At the HSE06@PBE level, a nanosheet of MoSe2 (bilayer, one layer rotated by 180°, Se directly above Se) shows a computed Eg^dir of 2.128 eV.